hexagonal Sc2Co12P7 [P-6, No. 174], neutral Sc monovacancy (18-fold site), 42-atom supercell / PBEsol+DMFT / largest paramagnetic-state d-shell local moment at long times 0.282 Bohr magnetons / largest instantaneous d-electron local moment 1.423 Bohr magnetons